SiC (silicon carbide) (P63mc), intrinsic Frank partial, 4H polytype, Burgers vector 1/4[0001], line along ⟨11-20⟩, fault plane (0001), lowest core structure found, dipole array with cores 16 Å apart
functional: HSE06 on r2SCAN geometries
remark: this method missed its lab check
highest occupied level relative to the bulk VBM, over both cores (bulk band gap 3.14 eV): 0.56 eV
lowest unoccupied state above the bulk valence band maximum, over both dislocation cores, for a bulk band gap of 3.14 eV: 2.27 eV

CdTe (F-43m), Lomer edge dislocation, Burgers vector 1/2⟨110⟩, line along ⟨110⟩, glide plane (001), lowest core structure found, dipole array with cores 23 Å apart
functional: HSE06 on r2SCAN geometries
remark: this method missed its lab check; the cell has little or no gap, so it may not be converged; the crystal between the cell's cores is strongly sheared
highest occupied level relative to the bulk VBM, over both cores (bulk band gap 1.52 eV): 0.89 eV
lowest unoccupied state above the bulk valence band maximum, over both dislocation cores, for a bulk band gap of 1.52 eV: 1.26 eV

GaP (gallium phosphide) (F-43m), 90° partial dislocation of Shockley type, Burgers vector 1/6⟨112⟩, line along ⟨110⟩, glide plane (111), core structure: glide set, with the single-period reconstruction, dipole array with cores 19 Å apart
functional: r²SCAN
remark: the same calculation in HSE06 missed its lab check; the cell has little or no gap, so it may not be converged
highest occupied level relative to the bulk VBM, over both cores (bulk band gap 1.85 eV): 0.59 eV
lowest unoccupied state above the bulk valence band maximum, over both dislocation cores, for a bulk band gap of 1.85 eV: 0.64 eV